Relaxed structures from a DFT study of Ta(NMe2)5 adsorbed on bare monoclinic HfO2(001)

They can include metastable forms and reference structures, such as a clean host or a free molecule. Learned potentials proposed many of the starting structures, and made any amorphous part.

A slab (C10H30Hf32N5O64Ta), relaxed in r2SCAN+rVV10 with the first 24 atoms held:
142
Lattice="10.179 0 0 0 10.3684 0 0 0 34" pbc="T T F"
O 4.043 3.686 5
O 9.132 3.686 5
O 4.043 8.87 5
O 9.132 8.87 5
O 1.29 1.035 5.263
O 6.38 1.035 5.263
O 1.29 6.219 5.263
O 6.38 6.219 5.263
Hf 2.806 4.949 5.895
Hf 7.896 4.949 5.895
Hf 2.806 10.133 5.895
Hf 7.896 10.133 5.895
Hf 0.106 2.399 6.099
Hf 5.196 2.399 6.099
Hf 0.106 7.583 6.099
Hf 5.196 7.583 6.099
O 1.55 3.67 6.667
O 6.64 3.67 6.667
O 1.55 8.854 6.667
O 6.64 8.854 6.667
O 3.633 1.3 6.998
O 8.723 1.3 6.998
O 3.633 6.484 6.998
O 8.723 6.484 6.998
O 3.925 3.97 7.583
O 9.027 3.964 7.563
O 3.929 9.148 7.591
O 9.013 9.15 7.586
O 0.867 1.594 7.976
O 5.96 1.585 7.973
O 0.886 6.765 7.993
O 5.966 6.774 7.999
Hf 7.58 2.776 8.447
Hf 2.478 2.783 8.463
Hf 2.475 7.989 8.474
Hf 7.554 7.995 8.472
Hf 4.752 0.23 8.819
Hf 9.833 0.232 8.816
Hf 4.747 5.408 8.826
Hf 9.861 5.389 8.818
O 1.223 4.12 9.341
O 6.32 4.148 9.294
O 1.22 9.339 9.298
O 6.289 9.316 9.337
O 3.173 1.248 9.671
O 8.242 1.229 9.658
O 3.176 6.464 9.742
O 8.274 6.465 9.742
O 3.629 3.839 10.147
O 8.724 3.807 10.095
O 3.56 8.975 10.198
O 8.638 8.999 10.175
O 0.51 1.052 10.634
O 5.589 1.051 10.637
O 0.429 6.155 10.684
O 5.514 6.167 10.707
Hf 7.194 4.943 11.04
Hf 2.118 4.971 11.116
Hf 2.065 10.144 11.066
Hf 7.152 10.161 11.088
Hf 4.481 2.519 11.484
Hf 9.618 2.542 11.483
Hf 9.334 7.515 11.48
Hf 4.25 7.509 11.551
O 0.625 8.906 11.917
O 6.095 3.606 11.994
O 5.677 8.968 12.045
O 1.028 3.631 12.101
O 2.99 1.289 12.258
O 8.12 1.305 12.256
O 2.673 6.468 12.389
O 7.669 6.477 12.388
O 8.536 3.953 12.669
O 3.445 3.927 12.824
O 3.025 9.079 12.831
O 8.112 9.124 12.822
O 5.354 1.641 13.346
O 10.053 6.76 13.302
O 0.275 1.663 13.403
O 4.99 6.755 13.497
Hf 2.087 2.542 13.749
Hf 7.109 2.638 13.684
Hf 1.363 8.056 13.726
Hf 4.185 0.099 13.841
Hf 6.495 8.072 13.822
Hf 9.202 0.185 13.892
Hf 8.481 5.592 14.102
Hf 3.519 5.545 14.401
O 2.859 1.058 14.843
O 7.173 4.239 14.791
O 0.321 9.346 14.758
O 7.974 1.274 14.902
O 5.453 9.357 14.85
O 2.197 6.796 14.957
O 7.694 7.095 15.032
H 0.24 5.28 15.083
O 2.5 3.877 15.22
H 4.864 2.739 15.62
H 10.067 3.693 15.829
C 10.075 4.768 16.028
H 5.871 4.564 16.345
H 9.035 5.049 16.302
H 5.021 1.198 16.484
N 4.081 5.7 16.545
C 5.067 2.293 16.596
H 6.12 6.275 16.609
H 4.383 7.811 16.691
H 1.006 0.403 16.943
H 6.1 2.533 16.884
C 5.488 5.422 16.877
H 0.425 7.218 16.902
N 0.799 5.136 17.069
H 2.745 7.271 17.078
C 3.794 7.015 17.165
H 2.662 0.875 17.294
H 9.386 1.878 17.255
Ta 2.479 3.957 17.361
C 1.637 0.984 17.626
N 1.232 2.391 17.638
N 4.112 2.759 17.573
C 0.414 6.411 17.648
H 5.626 5.244 17.949
C 9.996 2.413 17.997
H 9.619 3.429 18.089
H 9.573 6.365 18.059
H 4.074 6.995 18.223
H 1.101 6.676 18.448
H 1.524 0.55 18.63
H 4.452 1.034 18.746
C 4.418 2.127 18.85
H 9.845 1.905 18.958
H 5.404 2.446 19.216
N 2.576 4.637 19.248
H 4.639 5.005 19.412
H 3.667 2.374 19.598
H 0.513 4.361 19.596
C 3.728 5.092 19.996
C 1.427 4.586 20.138
H 3.618 6.138 20.317
H 1.289 5.544 20.657
H 1.569 3.815 20.909
H 3.854 4.489 20.907

A slab (C10H30Hf32N5O64Ta), relaxed in r2SCAN+rVV10 with the first 24 atoms held:
142
Lattice="10.179 0 0 0 10.3684 0 0 0 34" pbc="T T F"
O 4.043 3.686 5
O 9.132 3.686 5
O 4.043 8.87 5
O 9.132 8.87 5
O 1.29 1.035 5.263
O 6.38 1.035 5.263
O 1.29 6.219 5.263
O 6.38 6.219 5.263
Hf 2.806 4.949 5.895
Hf 7.896 4.949 5.895
Hf 2.806 10.133 5.895
Hf 7.896 10.133 5.895
Hf 0.106 2.399 6.099
Hf 5.196 2.399 6.099
Hf 0.106 7.583 6.099
Hf 5.196 7.583 6.099
O 1.55 3.67 6.667
O 6.64 3.67 6.667
O 1.55 8.854 6.667
O 6.64 8.854 6.667
O 3.633 1.3 6.998
O 8.723 1.3 6.998
O 3.633 6.484 6.998
O 8.723 6.484 6.998
O 9.031 3.974 7.536
O 3.928 3.959 7.604
O 9.025 9.138 7.575
O 3.919 9.167 7.614
O 0.879 1.599 7.98
O 5.949 1.601 8.004
O 0.868 6.804 7.986
O 5.958 6.78 8.013
Hf 7.581 2.797 8.425
Hf 2.47 2.805 8.483
Hf 2.462 8 8.482
Hf 7.559 8.002 8.469
Hf 9.877 0.198 8.812
Hf 4.725 0.255 8.844
Hf 4.755 5.398 8.839
Hf 9.823 5.424 8.793
O 1.279 4.244 9.228
O 6.3 4.122 9.306
O 1.26 9.343 9.322
O 6.314 9.39 9.265
O 8.311 1.298 9.683
O 8.252 6.481 9.74
O 3.174 1.298 9.763
O 3.187 6.49 9.754
O 8.701 3.85 10.034
O 3.615 3.837 10.242
O 8.662 9.015 10.159
O 3.586 9.022 10.257
O 0.519 0.998 10.597
O 0.441 6.201 10.644
O 5.528 1.008 10.743
O 5.493 6.113 10.713
Hf 7.155 4.892 11.084
Hf 2.068 5.005 11.061
Hf 7.118 10.086 11.076
Hf 2.106 10.196 11.175
Hf 9.447 2.391 11.31
Hf 4.295 7.525 11.502
Hf 9.355 7.522 11.498
Hf 4.376 2.437 11.598
O 0.915 3.545 11.746
O 5.905 8.675 11.855
O 0.685 8.931 11.95
O 5.963 3.615 12.11
O 7.979 1.219 12.245
O 7.795 6.373 12.377
O 2.687 6.517 12.409
O 2.88 1.335 12.47
O 8.45 3.837 12.564
O 8.2 9.028 12.802
O 3.162 4.027 12.96
O 3.094 9.206 12.991
O 0.139 1.578 13.168
O 10.147 6.814 13.295
O 5.075 6.681 13.432
O 5.24 1.672 13.543
Hf 7.136 2.564 13.714
Hf 1.512 2.933 13.671
Hf 1.466 8.065 13.745
Hf 9.234 0.083 13.841
Hf 6.651 7.93 13.767
Hf 8.811 5.337 14.078
Hf 3.579 5.639 14.186
Hf 4.024 0.322 14.276
O 0.403 4.313 14.447
O 5.494 9.363 14.509
O 0.466 9.411 14.757
O 7.984 1.12 14.861
O 7.558 4.012 14.937
O 7.795 6.878 14.963
O 2.492 6.97 15.043
O 2.492 1.885 15.133
H 4.829 3.048 15.073
H 5.482 4.714 15.083
C 4.915 3.947 15.679
N 3.605 4.41 16.122
H 6.317 0.227 16.154
H 10.129 1.508 16.279
H 1.411 5.425 16.282
N 4.253 0.649 16.514
H 5.621 3.785 16.498
H 4.543 6.293 16.547
H 4.376 8.885 16.541
H 2.716 9.54 16.466
H 10.121 10.187 16.833
C 5.682 0.703 16.896
H 9.957 5.181 16.897
C 3.721 9.691 16.888
H 6.015 1.736 17.008
C 0.076 0.857 17.145
Ta 2.604 2.444 17.073
C 0.848 5.12 17.149
C 3.939 5.512 17.052
H 3.055 6.003 17.441
N 1.158 3.771 17.594
H 5.871 0.192 17.845
N 1.38 1.045 17.761
H 9.454 1.112 17.851
H 4.568 5.143 17.867
H 1.007 5.843 17.965
H 3.608 9.577 17.973
H 9.368 3.488 18.317
C 0.222 3.512 18.688
N 3.616 2.672 18.802
H 1.336 9.582 18.787
C 1.451 0.286 18.992
H 4.561 0.803 19.025
H 0.44 2.587 19.209
H 2.707 4.533 19.273
H 0.277 4.33 19.419
H 2.396 0.444 19.505
C 4.548 1.786 19.477
H 5.571 2.183 19.48
H 0.635 0.566 19.675
C 3.324 3.767 19.731
H 4.256 4.229 20.081
H 4.244 1.669 20.526
H 2.803 3.381 20.617

A slab (C10H30Hf32N5O64Ta), relaxed in r2SCAN+rVV10 with the first 24 atoms held:
142
Lattice="10.179 0 0 0 10.3684 0 0 0 34" pbc="T T F"
O 4.043 3.686 5
O 9.132 3.686 5
O 4.043 8.87 5
O 9.132 8.87 5
O 1.29 1.035 5.263
O 6.38 1.035 5.263
O 1.29 6.219 5.263
O 6.38 6.219 5.263
Hf 2.806 4.949 5.895
Hf 7.896 4.949 5.895
Hf 2.806 10.133 5.895
Hf 7.896 10.133 5.895
Hf 0.106 2.399 6.099
Hf 5.196 2.399 6.099
Hf 0.106 7.583 6.099
Hf 5.196 7.583 6.099
O 1.55 3.67 6.667
O 6.64 3.67 6.667
O 1.55 8.854 6.667
O 6.64 8.854 6.667
O 3.633 1.3 6.998
O 8.723 1.3 6.998
O 3.633 6.484 6.998
O 8.723 6.484 6.998
O 9.029 3.97 7.541
O 3.925 3.959 7.601
O 9.027 9.143 7.573
O 3.924 9.168 7.608
O 0.874 1.599 7.984
O 5.945 1.608 8.011
O 0.871 6.796 7.988
O 5.957 6.787 8.011
Hf 7.583 2.791 8.433
Hf 2.47 2.799 8.48
Hf 2.466 8 8.476
Hf 7.56 8.006 8.464
Hf 9.869 0.203 8.819
Hf 4.726 0.252 8.847
Hf 4.757 5.398 8.831
Hf 9.826 5.417 8.793
O 6.312 4.129 9.295
O 1.259 4.207 9.254
O 1.264 9.357 9.305
O 6.33 9.411 9.252
O 8.302 1.294 9.702
O 3.188 6.487 9.742
O 8.254 6.479 9.733
O 3.17 1.296 9.758
O 8.711 3.839 10.054
O 8.67 9.014 10.147
O 3.61 3.836 10.235
O 3.593 9.023 10.233
O 0.51 0.998 10.623
O 0.431 6.178 10.644
O 5.498 6.105 10.695
O 5.516 1 10.77
Hf 7.164 4.899 11.074
Hf 2.056 4.981 11.07
Hf 7.131 10.1 11.071
Hf 2.11 10.193 11.154
Hf 9.467 2.406 11.361
Hf 4.296 7.515 11.478
Hf 9.356 7.52 11.477
Hf 4.362 2.453 11.603
O 0.924 3.542 11.844
O 5.927 8.654 11.802
O 0.707 8.897 11.906
O 5.968 3.621 12.077
O 7.979 1.238 12.28
O 7.798 6.382 12.371
O 2.668 6.514 12.367
O 2.879 1.319 12.458
O 8.455 3.857 12.594
O 8.216 9.05 12.787
O 3.163 4.003 12.946
O 3.096 9.188 12.958
O 0.141 1.599 13.253
O 10.139 6.807 13.283
O 5.069 6.685 13.385
O 5.202 1.769 13.588
Hf 7.081 2.613 13.714
Hf 6.674 7.901 13.716
Hf 1.411 8.1 13.728
Hf 1.563 2.917 13.785
Hf 9.147 0.14 13.89
Hf 8.823 5.342 14.094
Hf 3.542 5.657 14.132
Hf 4.053 0.276 14.185
O 5.574 9.383 14.424
O 0.423 4.316 14.541
O 0.385 9.426 14.757
O 7.888 1.177 14.912
O 7.439 4.093 14.919
O 7.82 6.894 14.956
O 2.455 6.987 14.98
O 2.674 1.728 15.133
H 5.535 4.628 15.602
H 0.432 1.338 15.825
N 3.419 4.503 16.05
H 4.753 6.197 16.007
H 3.383 8.608 16.01
H 9.656 2.797 16.222
C 4.751 5.091 16.218
H 2.113 9.813 16.328
N 4.126 0.182 16.45
H 6.024 2.325 16.467
H 6.242 0.21 16.643
C 0.089 1.987 16.631
C 3.118 9.484 16.616
H 1.513 5.015 16.787
H 5.504 9.007 16.841
Ta 3.159 2.02 17.12
C 2.557 5.155 17.051
H 2.752 6.232 17.108
C 5.38 10.068 17.064
H 5.109 5.072 17.247
H 9.611 1.377 17.269
N 1.228 2.494 17.373
C 6.061 2.695 17.494
H 6.58 3.656 17.46
H 3.073 9.145 17.655
H 6.685 1.993 18.065
N 4.732 2.785 18.078
H 2.742 4.741 18.051
H 5.361 10.194 18.146
H 0.225 4.091 18.303
H 0.819 0.459 18.483
C 0.742 3.161 18.568
N 2.83 1.006 18.878
H 0.025 2.528 19.106
C 1.589 0.333 19.237
H 1.554 3.404 19.253
H 5.02 4.514 19.258
C 4.775 3.448 19.365
H 1.753 9.621 19.36
H 4.791 1.013 19.675
C 3.812 0.589 19.866
H 3.816 3.368 19.875
H 3.915 9.862 19.894
H 5.547 3.008 20.011
H 1.206 0.699 20.2
H 3.491 0.894 20.874

A slab (C10H30Hf32N5O64Ta), relaxed in r2SCAN+rVV10 with the first 24 atoms held:
142
Lattice="10.179 0 0 0 10.3684 0 0 0 34" pbc="T T F"
O 4.043 3.686 5
O 9.132 3.686 5
O 4.043 8.87 5
O 9.132 8.87 5
O 1.29 1.035 5.263
O 6.38 1.035 5.263
O 1.29 6.219 5.263
O 6.38 6.219 5.263
Hf 2.806 4.949 5.895
Hf 7.896 4.949 5.895
Hf 2.806 10.133 5.895
Hf 7.896 10.133 5.895
Hf 0.106 2.399 6.099
Hf 5.196 2.399 6.099
Hf 0.106 7.583 6.099
Hf 5.196 7.583 6.099
O 1.55 3.67 6.667
O 6.64 3.67 6.667
O 1.55 8.854 6.667
O 6.64 8.854 6.667
O 3.633 1.3 6.998
O 8.723 1.3 6.998
O 3.633 6.484 6.998
O 8.723 6.484 6.998
O 3.931 3.966 7.588
O 9.018 3.968 7.565
O 9.015 9.146 7.589
O 3.928 9.152 7.585
O 0.873 1.59 7.97
O 5.96 1.592 7.977
O 0.879 6.772 7.993
O 5.968 6.769 8.002
Hf 2.48 2.783 8.461
Hf 7.57 2.792 8.457
Hf 2.474 7.986 8.464
Hf 7.557 7.996 8.477
Hf 4.744 0.237 8.811
Hf 9.841 0.23 8.811
Hf 4.769 5.393 8.839
Hf 9.832 5.407 8.813
O 1.225 4.148 9.299
O 6.312 4.126 9.341
O 1.219 9.328 9.303
O 6.3 9.341 9.308
O 3.169 1.246 9.673
O 8.274 1.266 9.675
O 3.183 6.465 9.741
O 8.258 6.469 9.75
O 8.717 3.841 10.1
O 3.62 3.827 10.162
O 3.561 8.983 10.18
O 8.639 8.99 10.19
O 0.518 1.045 10.613
O 5.587 1.054 10.644
O 0.413 6.159 10.684
O 5.515 6.158 10.711
Hf 2.074 4.963 11.065
Hf 7.215 4.96 11.118
Hf 2.06 10.146 11.068
Hf 7.14 10.136 11.082
Hf 9.558 2.506 11.437
Hf 4.496 2.512 11.506
Hf 4.24 7.511 11.499
Hf 9.323 7.501 11.531
O 1.004 3.592 12.01
O 0.621 8.923 11.955
O 5.716 8.889 11.963
O 6.067 3.647 12.082
O 8.084 1.278 12.245
O 2.982 1.297 12.278
O 2.623 6.478 12.37
O 7.728 6.47 12.415
O 8.554 3.922 12.699
O 3.385 3.914 12.826
O 3.05 9.105 12.82
O 8.116 9.08 12.827
O 0.247 1.615 13.307
O 5.358 1.633 13.371
O 4.987 6.691 13.418
O 10.111 6.75 13.377
Hf 1.972 2.575 13.703
Hf 7.158 2.631 13.706
Hf 1.403 8.065 13.749
Hf 6.495 8.011 13.77
Hf 9.207 0.131 13.852
Hf 4.139 0.154 13.89
Hf 3.482 5.555 14.186
Hf 8.664 5.543 14.383
O 5.413 9.313 14.773
O 0.394 9.404 14.755
O 2.871 1.228 14.902
O 7.933 1.157 14.86
H 5.151 3.811 14.908
O 1.951 4.127 15.038
O 7.437 4.093 14.971
O 2.463 6.994 15.017
O 7.563 6.99 15.04
H 9.947 3.003 15.51
C 4.724 3.808 15.933
H 4.058 2.95 15.985
H 0.354 1.418 16.108
N 4.042 5.078 16.217
N 9.763 5.612 16.35
H 5.947 5.995 16.318
H 0.624 7.475 16.259
C 10.06 2.373 16.393
H 9.056 7.633 16.488
H 5.585 3.649 16.583
H 9.049 2.137 16.734
C 9.936 7.033 16.733
H 4.593 7.07 16.652
C 4.971 6.059 16.802
Ta 1.949 4.503 17.04
H 8.485 4.093 17.159
H 2.646 7.571 17.194
H 2.63 1.527 17.414
N 0.655 3.035 17.421
C 8.806 5.107 17.365
H 7.911 5.742 17.394
H 10.085 7.104 17.813
H 4.309 1.713 17.916
H 5.116 5.899 17.874
C 3.27 1.955 18.183
C 2.427 7.338 18.233
N 3.095 3.396 18.29
H 9.26 5.142 18.364
N 1.967 5.965 18.376
H 0.507 1.28 18.592
H 1.665 8.041 18.588
C 0.396 2.368 18.684
H 3.331 7.494 18.837
H 5.089 3.69 18.945
H 9.541 2.567 18.997
H 3.067 1.458 19.143
C 4.055 3.902 19.253
H 3.955 4.975 19.388
H 1.073 2.717 19.459
C 1.48 5.751 19.731
H 1.2 4.712 19.895
H 0.6 6.378 19.923
H 3.911 3.411 20.228
H 2.247 6.025 20.468

A slab (C10H30Hf32N5O64Ta), relaxed in r2SCAN+rVV10 with the first 24 atoms held:
142
Lattice="10.179 0 0 0 10.3684 0 0 0 34" pbc="T T F"
O 4.043 3.686 5
O 9.132 3.686 5
O 4.043 8.87 5
O 9.132 8.87 5
O 1.29 1.035 5.263
O 6.38 1.035 5.263
O 1.29 6.219 5.263
O 6.38 6.219 5.263
Hf 2.806 4.949 5.895
Hf 7.896 4.949 5.895
Hf 2.806 10.133 5.895
Hf 7.896 10.133 5.895
Hf 0.106 2.399 6.099
Hf 5.196 2.399 6.099
Hf 0.106 7.583 6.099
Hf 5.196 7.583 6.099
O 1.55 3.67 6.667
O 6.64 3.67 6.667
O 1.55 8.854 6.667
O 6.64 8.854 6.667
O 3.633 1.3 6.998
O 8.723 1.3 6.998
O 3.633 6.484 6.998
O 8.723 6.484 6.998
O 3.938 3.97 7.556
O 9.024 3.97 7.572
O 3.927 9.151 7.585
O 9.015 9.152 7.599
O 0.87 1.595 7.988
O 5.955 1.602 7.988
O 0.865 6.784 8.01
O 5.961 6.788 8.001
Hf 2.492 2.79 8.441
Hf 7.574 2.795 8.458
Hf 2.469 7.994 8.467
Hf 7.563 7.99 8.479
Hf 4.755 0.225 8.818
Hf 9.839 0.234 8.825
Hf 4.754 5.404 8.813
Hf 9.828 5.407 8.831
O 1.236 4.169 9.268
O 6.342 4.189 9.269
O 1.226 9.345 9.295
O 6.321 9.34 9.295
O 3.196 1.281 9.7
O 8.27 1.268 9.691
O 3.165 6.475 9.753
O 8.244 6.466 9.775
O 3.63 3.832 10.083
O 8.713 3.838 10.124
O 3.566 8.992 10.181
O 8.646 8.97 10.223
O 5.582 0.99 10.644
O 0.485 1.004 10.662
O 0.389 6.128 10.727
O 5.489 6.141 10.7
Hf 2.093 4.941 11.039
Hf 7.176 4.966 11.081
Hf 2.047 10.114 11.089
Hf 7.151 10.12 11.091
Hf 4.421 2.455 11.427
Hf 9.543 2.492 11.466
Hf 4.237 7.511 11.512
Hf 9.316 7.481 11.575
O 6.106 3.512 11.883
O 1.017 3.554 11.934
O 0.654 8.826 11.933
O 5.753 8.841 11.931
O 8.071 1.248 12.278
O 2.934 1.262 12.282
O 2.586 6.447 12.402
O 7.655 6.472 12.469
O 3.44 3.916 12.688
O 8.551 3.923 12.76
O 3.037 9.091 12.822
O 8.123 9.096 12.915
O 5.275 1.634 13.324
O 0.196 1.705 13.382
O 4.97 6.743 13.378
O 9.999 6.772 13.488
Hf 7.026 2.616 13.639
Hf 1.968 2.667 13.701
Hf 1.372 8.055 13.787
Hf 6.445 8.054 13.78
Hf 4.035 0.199 13.91
Hf 9.168 0.227 13.933
Hf 3.385 5.572 14.123
Hf 8.429 5.475 14.296
O 6.928 4.247 14.674
O 5.425 9.409 14.718
O 0.453 9.494 14.707
O 1.996 4.285 14.796
O 2.859 1.337 14.929
O 7.925 1.33 14.918
O 2.585 7.104 15.012
O 7.335 6.972 15.252
H 4.826 4.281 15.371
H 8.703 8.735 15.89
H 0.989 5.696 16.141
H 4.378 5.894 16.165
C 4.658 4.837 16.334
H 10.158 7.147 16.298
N 9.097 5.307 16.356
H 8.577 3.252 16.476
H 0.145 3.574 16.452
C 0.118 6.12 16.637
H 6.272 2.773 16.682
C 9.354 3.932 16.82
H 3.813 4.338 16.826
C 8.7 9.133 16.905
H 8.162 10.092 16.916
N 5.869 4.809 17.091
H 4.287 9.128 17.162
H 9.746 9.339 17.17
H 6.03 9.36 17.195
Ta 7.093 6.458 17.353
C 6.105 3.447 17.534
H 0.338 6.162 17.707
H 3.272 7.118 17.726
C 5.205 8.881 17.71
N 5.369 7.431 17.781
N 8.098 8.175 17.801
H 9.386 3.887 17.915
H 5.239 3.057 18.09
H 6.984 3.4 18.173
C 4.139 6.91 18.368
H 4.195 5.84 18.545
H 5.106 9.304 18.72
C 8.079 8.763 19.132
H 7.583 9.742 19.114
N 7.598 5.729 19.155
H 9.571 6.451 19.246
H 3.954 7.404 19.332
H 9.101 8.931 19.503
H 5.674 5.007 19.632
C 8.889 5.82 19.809
H 7.548 8.125 19.836
H 9.351 4.832 19.94
C 6.635 5.192 20.102
H 6.993 4.248 20.535
H 8.779 6.256 20.811
H 6.482 5.894 20.934

A slab (C10H30Hf32N5O64Ta), relaxed in r2SCAN+rVV10 with the first 24 atoms held:
142
Lattice="10.179 0 0 0 10.3684 0 0 0 34" pbc="T T F"
O 4.043 3.686 5
O 9.132 3.686 5
O 4.043 8.87 5
O 9.132 8.87 5
O 1.29 1.035 5.263
O 6.38 1.035 5.263
O 1.29 6.219 5.263
O 6.38 6.219 5.263
Hf 2.806 4.949 5.895
Hf 7.896 4.949 5.895
Hf 2.806 10.133 5.895
Hf 7.896 10.133 5.895
Hf 0.106 2.399 6.099
Hf 5.196 2.399 6.099
Hf 0.106 7.583 6.099
Hf 5.196 7.583 6.099
O 1.55 3.67 6.667
O 6.64 3.67 6.667
O 1.55 8.854 6.667
O 6.64 8.854 6.667
O 3.633 1.3 6.998
O 8.723 1.3 6.998
O 3.633 6.484 6.998
O 8.723 6.484 6.998
O 3.933 3.966 7.575
O 9.024 3.969 7.556
O 9.012 9.149 7.59
O 3.929 9.151 7.592
O 0.865 1.595 7.979
O 5.963 1.586 7.981
O 0.879 6.778 7.994
O 5.965 6.771 8.003
Hf 7.581 2.783 8.443
Hf 2.484 2.782 8.457
Hf 2.476 7.987 8.474
Hf 7.553 7.995 8.475
Hf 4.748 0.232 8.823
Hf 9.845 0.224 8.819
Hf 4.75 5.398 8.828
Hf 9.846 5.403 8.811
O 6.31 4.129 9.31
O 1.242 4.164 9.284
O 1.223 9.329 9.302
O 6.3 9.333 9.322
O 3.158 1.231 9.666
O 8.28 1.27 9.693
O 8.262 6.473 9.748
O 3.171 6.454 9.751
O 3.628 3.816 10.133
O 8.718 3.828 10.078
O 3.563 8.962 10.2
O 8.639 8.998 10.189
O 0.507 1.022 10.631
O 5.578 1.039 10.662
O 5.505 6.15 10.709
O 0.416 6.16 10.688
Hf 7.192 4.937 11.055
Hf 2.097 4.956 11.076
Hf 2.082 10.147 11.073
Hf 7.13 10.131 11.101
Hf 9.536 2.474 11.424
Hf 4.484 2.526 11.512
Hf 9.34 7.522 11.502
Hf 4.239 7.486 11.55
O 0.99 3.563 11.944
O 0.625 8.913 11.939
O 5.71 8.884 11.99
O 6.08 3.633 12.059
O 2.987 1.295 12.269
O 8.052 1.283 12.276
O 2.617 6.463 12.408
O 7.701 6.46 12.393
O 8.519 3.944 12.651
O 3.404 3.932 12.763
O 3.03 9.121 12.838
O 8.104 9.095 12.842
O 0.197 1.659 13.348
O 5.348 1.673 13.411
O 10.095 6.749 13.362
O 4.969 6.717 13.467
Hf 7.149 2.637 13.733
Hf 1.935 2.662 13.685
Hf 1.389 8.081 13.752
Hf 6.436 8.064 13.819
Hf 4.096 0.206 13.898
Hf 9.187 0.154 13.896
Hf 8.529 5.587 14.102
Hf 3.369 5.533 14.297
O 1.863 4.268 14.822
O 0.347 9.377 14.783
O 5.376 9.37 14.812
O 7.944 1.207 14.915
O 2.844 1.288 14.887
H 5.018 3.819 14.94
O 7.444 4.15 14.96
O 7.623 7.044 15.013
O 2.437 7.051 15.029
H 9.988 5.416 15.78
H 3.781 3.006 15.931
C 4.582 3.733 15.959
H 6.102 5.806 16.21
N 4.117 5.053 16.432
H 0.495 6.881 16.474
H 1.403 1.46 16.609
H 5.411 3.354 16.564
H 3.797 7.996 16.584
H 0.389 2.912 16.717
C 10.044 6.028 16.729
C 5.312 5.765 16.96
H 9.04 6.368 16.993
H 2.446 8.974 17.121
C 1.068 2.265 17.269
H 5.067 6.775 17.267
H 3.541 1.414 17.451
C 3.204 8.248 17.454
N 0.459 5.212 17.742
N 2.208 3.016 17.782
H 5.716 5.222 17.825
H 8.96 3.926 17.942
Ta 2.456 5.041 17.86
H 0.51 1.794 18.092
N 2.572 7.09 18.06
H 3.845 8.768 18.185
C 3.2 2.063 18.267
C 9.649 4.524 18.552
H 4.065 2.576 18.691
H 0.849 8.139 18.703
H 2.774 1.405 19.038
H 9.049 5.254 19.113
C 1.706 7.592 19.125
H 10.133 3.86 19.267
N 3.097 4.821 19.724
H 4.373 6.499 19.687
H 1.314 6.79 19.751
H 2.252 8.292 19.773
H 1.908 3.163 20.244
C 4.026 5.734 20.377
C 2.624 3.845 20.693
H 4.896 5.181 20.757
H 3.455 3.259 21.106
H 3.551 6.226 21.236
H 2.138 4.358 21.534
